formula  system  theory  remark  result
polar orthorhombic (Pca21) HfO2 with Sm on 12.5% of the cation sites and compensating vacancies on 3.12% of the O sites  stress-free, one quasi-random Hf28Sm4O62 cell  r2SCAN+rVV10  -  crystal volume per cation-sublattice site 34.22 Å3; average polar anion displacement relative to the fluorite structure 0.245 Å
polar orthorhombic (Pca21) HfO2 with Sc on 12.5% of the cation sites and compensating vacancies on 3.12% of the O sites  stress-free, one quasi-random Hf28Sc4O62 cell, uniform polarization reversal through the tetragonal structure  r2SCAN+rVV10  -  average volume per cation in the transition-state structure 32.84 Å3; computed E_gap (at the transition state) 4.46 eV
hexagonal wurtzite GaN having Ca on 12.5% of its cation sites and compensating vacancies on 4.17% of its N sites  no applied stress, one quasirandom Ga₄₂Ca₆N₄₆ supercell, lowest-energy route found for polarity inversion of 48 f.u., path unconstrained  r2SCAN+rVV10  -  average volume per cation in the transition-state structure 24.29 Å3; axial ratio c/a at the transition state 1.613; computed E_gap (at the transition state) 0.61 eV
Sm-substituted polar orthorhombic ZrO₂ with Sm on 18.8% of cation sites and 4.69% of the O sites vacant to compensate it  σ = 0, single SQS configuration, Zr₂₆Sm₆O₆₁  r2SCAN+rVV10  the polar phase is strongly distorted  crystal volume per cation-sublattice site 35.24 Å3; average polar anion displacement relative to the fluorite structure 0.166 Å
rs-Al₀.₆₇Sc₀.₃₃N with 25 cation% Ga  σ = 0, single SQS configuration, Al₂₀Sc₁₆Ga₁₂N₄₈  r2SCAN+rVV10  -  crystal volume per cation-sublattice site 19.22 Å3
zinc blende Zn0.67Mg0.33O with Be on 16.7% of the cation sites  stress-free, one quasi-random Zn24Mg16Be8O48 cell  r2SCAN+rVV10  -  crystal volume per cation-sublattice site 21.51 Å3
Sr-substituted polar orthorhombic Hf₀.₅Zr₀.₅O₂ with Sr on 3.12% of cation sites and 1.56% of the O sites vacant to compensate it  (001) growth plane, -2% biaxial strain, disorder represented by a single quasi-random Zr₁₆Hf₁₅SrO₆₃ supercell  r2SCAN+rVV10  -  crystal volume per cation-sublattice site 32.87 Å3; average polar anion displacement relative to the fluorite structure 0.297 Å; mean in-plane stress (tensile positive) -9.5 GPa
wurtzite GaN doped with 16.7% Y on the cation sites  (0001) growth plane, -1% biaxial strain, disorder represented by a single quasi-random Ga₄₀Y₈N₄₈ supercell  r2SCAN+rVV10  -  crystal volume per cation-sublattice site 24.21 Å3; c-to-a ratio 1.627; mean internal coordinate u 0.3785; mean in-plane stress (tensile positive) -3.4 GPa
charge-compensated Y/Ti co-doped polar orthorhombic ZrO₂ (Pca2_1) with Y on 6.25% and Ti on 3.12% of cation sites and vacancies on 1.56% of O sites  fully relaxed, one Zr₂₉Y₂TiO₆₃ SQS, uniform switching through the tetragonal P4_2/nmc structure  r2SCAN+rVV10  -  average volume per cation in the transition-state structure 34.08 Å3; computed E_gap (at the transition state) 3.25 eV
polar orthorhombic (Pca21) HfO₂ with Ce on 6.25% of the cation sites  polar-phase (111) in-plane lattice, ε∥ = +3%, this phase in its lowest-energy epitaxial orientation, single quasirandom Hf₃₀Ce₂O₆₄ supercell  r2SCAN+rVV10  -  crystal volume per cation-sublattice site 34.81 Å3; mean in-plane stress (tensile positive) 9.3 GPa
polar orthorhombic (Pca21) Hf₀.₅Zr₀.₅O₂ with Ce on 9.38% of the cation sites  no applied stress, one quasirandom Zr₁₅Hf₁₄Ce₃O₆₄ supercell, lowest-energy route found for polarity inversion of 32 f.u., path unconstrained  r2SCAN+rVV10  the saddle is unconfirmed  average volume per cation in the transition-state structure 34.24 Å3; computed E_gap (at the transition state) 2.48 eV
cubic rocksalt (B1) AlN with calcium and tantalum substituting 33.3% and 16.7% of the cations, respectively  σ = 0, single SQS configuration, Al₂₄Ca₁₆Ta₈N₄₈  r2SCAN+rVV10  -  crystal volume per cation-sublattice site 22.52 Å3
antipolar o-HfO₂ (Pbca) with uncompensated V_O on 3.12% of O sites  Hf₃₂O₆₂ cell at its equilibrium lattice parameters  r2SCAN+rVV10  -  crystal volume per cation-sublattice site 32.74 Å3
wurtzite Al0.75Sc0.25N with Gd on 8.33% of the cation sites  stress-free, one quasi-random Al32Sc12Gd4N48 cell, uniform polarization reversal through the layered hexagonal structure  r2SCAN+rVV10  4f levels left out  average volume per cation in the transition-state structure 22.62 Å3; axial ratio c/a at the transition state 1.269; computed E_gap (at the transition state) 1.91 eV
Sc-substituted polar orthorhombic HfO₂ with Sc on 18.8% of cation sites and 4.69% of the O sites vacant to compensate it  no applied stress, one quasirandom Hf₂₆Sc₆O₆₁ supercell, lowest-energy route found for polarity inversion of 32 f.u., path unconstrained  r2SCAN+rVV10  the polar phase is strongly distorted; a more distorted form of the stress-free polar phase is lower  average volume per cation in the transition-state structure 33.12 Å3; computed E_gap (at the transition state) 4.34 eV
rock salt AlN with Ti on 4.17% of the cation sites and C on 4.17% of the anion sites  stress-free, one quasi-random Al46Ti2C2N46 cell  r2SCAN+rVV10  -  crystal volume per cation-sublattice site 16.66 Å3
Ba-substituted polar orthorhombic HfO₂ with Ba on 3.12% of cation sites and 1.56% of the O sites vacant to compensate it  (001)-oriented film at 0% epitaxial strain, biaxial, one Hf₃₁BaO₆₃ special quasirandom structure, uniform switching through the Pbcm phase, oxygen ions passing through the cation planes  r2SCAN+rVV10  -  average volume per cation in the transition-state structure 32.79 Å3; computed E_gap (at the transition state) 4.06 eV
Ca-substituted polar orthorhombic HfO₂ with Ca on 3.12% of cation sites and 1.56% of the O sites vacant to compensate it  (001)-oriented film at -2% epitaxial strain, biaxial, one Hf₃₁CaO₆₃ special quasirandom structure, uniform switching through the Pbcm phase, oxygen ions passing through the cation planes  r2SCAN+rVV10  -  average volume per cation in the transition-state structure 32.16 Å3; computed E_gap (at the transition state) 3.69 eV
polar orthorhombic (Pca21) ZrO₂ with Ce on 6.25% of the cation sites  (111) thin film, -3% epitaxial strain, one Zr₃₀Ce₂O₆₄ SQS supercell, lowest unconstrained path found for ferroelectric switching of 32 f.u.  r2SCAN+rVV10  -  average volume per cation in the transition-state structure 33.61 Å3; computed E_gap (at the transition state) 2.46 eV
ZrO₂ (Pca2₁)  (101) film, equibiaxial strain +2% (tensile positive)  r2SCAN+rVV10  -  crystal volume per cation-sublattice site 34.68 Å3; average polar anion displacement relative to the fluorite structure 0.264 Å; mean in-plane stress (tensile positive) 6.6 GPa
Lu,Ta-codoped polar orthorhombic HfO₂ (Pca2₁) with 3.12% Lu and 3.12% Ta on the cation sites  σ = 0, single SQS configuration, Hf₃₀LuTaO₆₄  r2SCAN+rVV10  -  crystal volume per cation-sublattice site 33.14 Å3; average polar anion displacement relative to the fluorite structure 0.286 Å
Mg-Nb co-doped wurtzite GaN with 4.17% Mg and 2.08% Nb on the cation sites  zero stress, single Ga₄₅Mg₂NbN₄₈ SQS, homogeneous polarization switching via the nonpolar h-BN-like phase  r2SCAN+rVV10  -  average volume per cation in the transition-state structure 22.33 Å3; axial ratio c/a at the transition state 1.414; computed E_gap (at the transition state) 1.87 eV
wurtzite Al₀.₆₇Sc₀.₃₃N carrying Ti on the cation sublattice at 2.08% site occupancy and C on the anion sublattice at 2.08% site occupancy  no applied stress, one quasirandom Al₃₁Sc₁₆TiCN₄₇ supercell, lowest-energy route found for polarity inversion of 48 f.u., path unconstrained  r2SCAN+rVV10  -  average volume per cation in the transition-state structure 23.34 Å3; axial ratio c/a at the transition state 1.509; computed E_gap (at the transition state) 2.98 eV
wurtzite AlN with Mg on 25% of the cation sites and Hf on 25% of the cation sites  stress-free, one quasi-random Al24Mg12Hf12N48 cell  r2SCAN+rVV10  -  crystal volume per cation-sublattice site 23.81 Å3; c-to-a ratio 1.504; mean internal coordinate u 0.3999